When gaseous InH2(SMe) (name: dihydrido(methanethiolato)indium) is calculated with PBE0-D3(BJ)//ωB97X-D3(BJ) (remark: not checked against measurements), the vertical ionization energy is 8.88 eV, the adiabatic ionization energy is 8.38 eV, the vertical electron affinity is 0.20 eV, the adiabatic electron affinity is 0.75 eV and the anion vertical detachment energy is 1.50 eV.
When gaseous TiCpCl3 is calculated with PBE0-D3(BJ), the shortest Ti-C distance (centre to ligand) is 2.338 Å, the longest Ti-C distance (centre to ligand) is 2.350 Å, the Ti-Cl distance (centre to ligand) is 2.213 Å, the intrinsic atomic orbital charge on the central Ti is 1.20 e and the Bader charge on the central Ti is 1.98 e.
We ran ωB97X-D3(BJ) on gaseous Ni(MeCp)F⁻ (doublet, anion of: fluoro(methylcyclopentadienyl)nickel) and found that its zero-point energy is 3.032 eV.
We ran HSE06 + one-dimensional multiphonon theory on Nb on Hf's site next to a vacancy of O in monoclinic HfO2 (P21/c) (on the O site with 4 Hf neighbours at a mean 2.20 Å, net spin 0 μB at charge +1 and 1 μB at charge 0) (remark: other routes probably dominate; such values missed their lab check badly, and real capture can be far faster) and found that its direct multiphonon capture cross-section at 300 K (electron capture at charge +1) is 2.3e-16 cm², its direct multiphonon capture cross-section at 150 K (electron capture at charge +1) is 1.6e-16 cm², its direct multiphonon capture cross-section at 450 K (electron capture at charge +1) is 4.7e-16 cm², its direct multiphonon capture coefficient at 300 K (electron capture at charge +1) is 2.1e-09 cm³/s and its activation energy of the capture cross-section near 300 K (electron capture at charge +1) is 0.04 eV.
When an H atom (neighbours In at 1.92 Å (which has 5 O), In at 1.99 Å (5 O); nearest O at 2.61 and 2.62 Å) at an O vacancy holding two H (charge +2; as one H on metal and a hydroxyl; the missing O was bonded to 3 In and 1 Zn; nearest metals In at 2.1 Å, In at 2.1 Å, In at 2.6 Å, Zn at 2.7 Å and Ga at 3.2 Å) in a-InGaZnO₄ (cooling rate 3 K/ps) is calculated with HSE06 on r2SCAN geometries (remark: such values missed their lab check, which had only other elements; a learned potential made the glass), the quadrupole coupling C_Q of ²H is 0.058 MHz and the field-gradient asymmetry η is 0.10.
When Ti in place of one Ir atom 0.3 Å below the Al/Ir-terminated IrAl(110) surface is calculated with rev-vdW-DF2 (remark: this method missed its lab check on pure metals), the substitution energy (Ti taken from solid Ti, Ir returned to solid Ir) is 0.28 eV and the segregation energy (from the like site 4.4 Å deep, negative if this site is favored) is -1.26 eV.
When a Cl atom (in CH3AlCl; bonded to Al; accepting 3 H bonds from N) of the adsorbed product of the step N-H* + AlMe2Cl → N-AlMeCl* + CH4 on AlN(10-10), with one NH2 on each top Al and one H on each top N (coverage 1.08 per nm²) is calculated with r2SCAN ΔSCF on r2SCAN+rVV10 geometries (remark: not checked against measurements; the product may have lower forms), the core-level Cl 2p3/2 binding-energy shift (relative to Cl bonded to Al in gaseous AlMe2Cl) is -2.08 eV, the initial-state part of the Cl 2p3/2 shift (relative to Cl bonded to Al in gaseous AlMe2Cl) is -0.77 eV and the final-state (screening) part of the Cl 2p3/2 shift (relative to Cl bonded to Al in gaseous AlMe2Cl) is -1.31 eV.
When the reaction Ru(acac)3* → Ru(acac)2* + acac* on Al-terminated RuAl(100) (acac: acetylacetonate) is calculated with rev-vdW-DF2 (remark: this method missed its lab check; the path may rise further; only an estimate, as no saddle converged), the activation barrier from the adsorbed reactant is 0.54 eV and the energy of the transition state relative to the gas-phase reactant is -2.95 eV.
We ran harmonic transition-state theory on optB88-vdW//rev-vdW-DF2 on the reaction CH2CCHC* → CH2C* + CHC* on Ir(111) (remark: the same calculation in rev-vdW-DF2 missed its lab check on barriers) and found that its log10 of the forward rate constant in s⁻¹ (200 °C) is -1.3, its log10 of the forward rate constant in s⁻¹ (300 °C) is 1.4, its log10 of the forward rate constant in s⁻¹ (400 °C) is 3.3 and its log10 of the backward rate constant in s⁻¹ (300 °C, per site at unit coverages) is 2.9.
We ran optB88-vdW//rev-vdW-DF2 on the reaction SiH3F* → SiH2F* + H* on Mo(321) (remark: not checked against measurements) and found that its reaction energy (each species adsorbed separately) is -1.03 eV.
We ran PBEsol on r2SCAN+rVV10 geometries on Y in place of Zr at the 180° domain wall on (010) in polar orthorhombic (Pca21) ZrO2 (with the tetragonal pattern reversed and the polar layers in register, which is locally Pbca, charge -1, defect at (0, 0, 0) of the non-polar parent's cell, one defect per 54 Å² of wall) (remark: not checked against measurements; uncorrected for its images' field, which can attract the wall) and found that its binding energy to the wall (positive if they attract) is 0.040 eV and its size of its energy difference between the two domains is 0.000 eV.
When a single Cu adatom on Co(0001) with a quarter monolayer of N is calculated with r2SCAN+rVV10 (remark: this method missed its lab check on metal adatoms; the added element's arrangement is assumed), the adsorption energy from the free atom (negative if bound) is -3.254 eV.
When 9R Li is calculated with PBEsol + Boltzmann transport, the phonon-limited resistivity at 673 K (along a) is 23.8 μΩ cm, the phonon-limited resistivity at 673 K (along c) is 22.6 μΩ cm and the phonon-limited resistivity at 673 K (averaged over directions) is 23.4 μΩ cm.
We ran r2SCAN+rVV10 on a Ta atom (bonded to 5 Cl, and to Si of the surface) of intact adsorbed TaCl5 on unpassivated silicon (100) in the p(2×2) tilted-dimer structure (surface coverage 0.85 nm⁻²) (remark: partly dissociated, with a bond stretched by over 18%; at best metastable, as a reacted form is lower) and found that its shortest bond length Ta-Cl is 2.25 Å, its longest bond length Ta-Cl is 2.69 Å, its bond length Ta-Si (to the surface) is 2.64 Å and its height above the adsorbate-free surface's top heavy atom is 2.2 Å.
When ring-C5 adsorbed on Rh(211) (ring-C5: a ring of bare carbon atoms) is calculated with optB88-vdW//rev-vdW-DF2 (remark: the same calculation in rev-vdW-DF2 missed its lab check; the surface itself rearranges), the formation energy (against CH4(g) and H2(g)) is 9.12 eV.
We ran r2SCAN+rVV10 on wurtzite GaN with Ca on 16.7% of the cation sites and Hf on 16.7% of the cation sites ((0001) film at +2% biaxial strain, one quasi-random Ga32Ca8Hf8N48 cell, single domain) (remark: not checked against measurements) and found that its elastic constant C11 is 231 GPa, its elastic constant C12 is 112 GPa, its elastic constant C13 is 103 GPa, its elastic constant C33 is 190 GPa and its elastic constant C44 is 75 GPa.